First-principles data

[r2SCAN+U] orthorhombic MnKO2 (Pmmn): V/N = 13.2 Å^3/atom